{"compound": "4H-SiC", "system": "vanadium replacing Si next to As replacing Si, 4H polytype, charge 0, spin 1, on the hexagonal site of Si and the quasi-cubic site of Si, about Cs symmetry, nucleus: C with 2 Si at 1.86 Å, 1 As at 1.89 Å and 1 V at 2.07 Å, 2.07 Å from the atom with the most spin", "method": "r2SCAN on HSE06 geometries", "remark": "in a test radical the isotropic part was over 25% off the all-electron value", "A_iso(¹³C) [MHz]": -12.3, "b(¹³C) (where A∥ = a + 2b) [MHz]": 0.86}
{"compound": "cubic diamond (C)", "system": "substitutional Cd impurity (Cd_C), charge -1, spin 1/2, about C3v symmetry, nucleus: C with 4 C at 1.49 to 1.56 Å, 1.49 Å from the atom with the most spin, mean of 3 alike", "method": "r2SCAN on HSE06 geometries", "remark": "in a test radical the isotropic part was over 25% off the all-electron value", "A_iso(¹³C) [MHz]": -18.7, "b(¹³C) (where A∥ = a + 2b) [MHz]": 1.08}